* Mo at the Σ11 (113)[1-10] symmetric tilt grain boundary in fcc Cu, substituting for Cu, 1.18 solute atoms per nm²: LDA + Landauer transport (remark: the same calculation in r2SCAN missed its lab check on pure metals' clean boundaries; what a magnetic solute adds depends strongly on the functional; the functionals differ on the solute's moment; may not be converged; its magnetic state is unsure) specific resistance of one spin channel alone (spin up) 0.907 fΩ m², specific resistance of one spin channel alone (spin down) 0.907 fΩ m²
* Σ5 (310)[001] symmetric tilt GB in CsCl-type NiAl with Co on Al sites, 1.29 at/nm² of solute: r2SCAN + Landauer transport (remark: this method missed its lab check on pure metals' clean boundaries; the functionals differ widely on the added resistance; what a magnetic solute adds depends strongly on the functional; may not be converged) specific resistance of one spin channel alone (spin up) 1.11 fΩ m², specific resistance of one spin channel alone (spin down) 1.17 fΩ m²
* the fcc Cu(111) / C40 VSi2(0001) junction, listed from the bottom up, matched at 3:1 surface cells, strained by up to 1.7%, close-packed rows parallel: PBEsol + Landauer transport (remark: the same calculation in r2SCAN missed its lab check on sharp joins of pure metals; an idealized interface; its magnetic state is unsure) specific resistance of one spin channel alone (spin up) 6.05 fΩ m², specific resistance of one spin channel alone (spin down) 6.05 fΩ m²
* Co at the Σ11 (113)[1$\bar{1}$0] STGB in fcc Ir, Ir-site substitution, solute areal density 8.16 nm⁻²: r2SCAN + Landauer transport (remark: this method missed its lab check on pure metals' clean boundaries; what a magnetic solute adds depends strongly on the functional; may not be converged) specific resistance of one spin channel alone (spin up) 1.04 fΩ m², specific resistance of one spin channel alone (spin down) 0.951 fΩ m²
* Co-decorated Σ9 (114)[1$\bar{1}$0] symmetric tilt grain boundary in bcc W, W-site substitution, solute areal density 4.69 nm⁻²: PBEsol + Landauer transport (remark: the same calculation in r2SCAN missed its lab check on pure metals' clean boundaries; what a magnetic solute adds depends strongly on the functional; the functionals differ on the solute's moment; may not be converged; its magnetic state is unsure) specific resistance of one spin channel alone (spin up) 3.23 fΩ m², specific resistance of one spin channel alone (spin down) 3.23 fΩ m²
* Mn at the Σ5 [001] symmetric tilt grain boundary with (210) boundary plane in fcc Rh, Rh-site substitution, solute areal density 3.1 nm⁻²: r2SCAN + Landauer transport (remark: this method missed its lab check on pure metals' clean boundaries; what a magnetic solute adds depends strongly on the functional; may not be converged) specific resistance of one spin channel alone (spin up) 0.811 fΩ m², specific resistance of one spin channel alone (spin down) 0.923 fΩ m²
* Co at the (10-11)[1-210] symmetric tilt grain boundary in hcp Ru, substituting for Ru, 7.6 solute atoms per nm²: r2SCAN + Landauer transport (remark: this method missed its lab check on pure metals' clean boundaries; the functionals differ widely on the added resistance; what a magnetic solute adds depends strongly on the functional; the functionals differ on the solute's moment; may not be converged) specific resistance of one spin channel alone (spin up) 0.753 fΩ m², specific resistance of one spin channel alone (spin down) 0.711 fΩ m²
* Σ5 (310)[001] symmetric tilt GB in CsCl-type RuAl with Co on Al sites, 1.18 at/nm² of solute: PBEsol + Landauer transport (remark: the same calculation in r2SCAN missed its lab check on pure metals' clean boundaries; the functionals differ widely on the added resistance; what a magnetic solute adds depends strongly on the functional; may not be converged) specific resistance of one spin channel alone (spin up) 4.56 fΩ m², specific resistance of one spin channel alone (spin down) 4.41 fΩ m²
* (30$\bar{3}$2) twinning boundary in the WC-type phase of MoP: LDA + Landauer transport (remark: the same calculation in r2SCAN missed its lab check on pure metals' clean boundaries; its magnetic state is unsure) specific resistance of one spin channel alone (spin up) 4.92 fΩ m², specific resistance of one spin channel alone (spin down) 4.92 fΩ m²
* bcc Mo Σ3 (112)[1$\bar{1}$0] coherent twin boundary with Mn at the boundary, Mo-site substitution, solute areal density 1.37 nm⁻²: r2SCAN + Landauer transport (remark: this method missed its lab check on pure metals' clean boundaries; the functionals differ widely on the added resistance; what a magnetic solute adds depends strongly on the functional; the functionals differ on the solute's moment; may not be converged) specific resistance of one spin channel alone (spin up) 1.43 fΩ m², specific resistance of one spin channel alone (spin down) 1.42 fΩ m²
* L10 TiAl(101) / 7 atomic planes of Ta-terminated rock-salt TaN(111) / L10 TiAl(101) junction, stack listed bottom to top, 8:13:8 surface unit cells, maximum strain 1.2%, twist between close-packed rows of successive crystals 14° then 14°, leads aligned: LDA + Landauer transport (remark: the same calculation in r2SCAN missed its lab check on sharp joins of pure metals; an idealized interface; its magnetic state is unsure) specific resistance of one spin channel alone (spin up) 4.90 fΩ m², specific resistance of one spin channel alone (spin down) 4.90 fΩ m²
* Σ5 (430)/(100)[001] asymmetric tilt grain boundary in fluorite CoSi2: LDA + Landauer transport (remark: the same calculation in r2SCAN missed its lab check on pure metals' clean boundaries; its magnetic state is unsure) specific resistance of one spin channel alone (spin up) 4.95 fΩ m², specific resistance of one spin channel alone (spin down) 4.95 fΩ m²
* Ti on the Al site at the Σ5 (310)[001] symmetric tilt grain boundary of L1_2 Al$_{3}$Sc, 0.95 at/nm² of solute: PBEsol + Landauer transport (remark: the same calculation in r2SCAN missed its lab check on pure metals' clean boundaries; what a magnetic solute adds depends strongly on the functional; the functionals differ on the solute's moment; may not be converged; its magnetic state is unsure) specific resistance of one spin channel alone (spin up) 3.75 fΩ m², specific resistance of one spin channel alone (spin down) 3.75 fΩ m²